{"compound": "o-hafnia", "space_group": "Pca2_1, #29", "system": "O vacancy neighboring the O vacancy (V_O–V_O)", "method": "HSE06", "transition level above valence band (0/-2) [eV]": 5.18, "transition level below conduction band (0/-2) [eV]": 0.91, "transition level above valence band (-2/-4) [eV]": 5.41, "transition level below conduction band (-2/-4) [eV]": 0.67}